Simulation summary

DFT (r2SCAN) run on amorphous InGaZnO4, O atom (bonded to 1 In, 1 Ga and 1 Zn; 3.53 Å from the defect) at interstitial H (charge -1; as a hydroxyl; nearest metals In at 2.6 Å, Zn at 2.6 Å, Ga at 2.7 Å, Ga at 2.8 Å and In at 3.0 Å) (remark: not checked against measurements; a learned potential made the glass; metals trap two of the electrons, and in HSE06 such forms are almost never as stable as charge +1; includes a lasting rearrangement of the glass; without the cell's charged background, about 0.2 eV higher per unit of positive charge; with the core hole its sign may differ) finished: initial-state O 1s binding-energy shift (relative to its element's mean in the defect-free film) = -0.21 eV, initial-state O 1s binding-energy shift (relative to the same atom without the defect) = -0.42 eV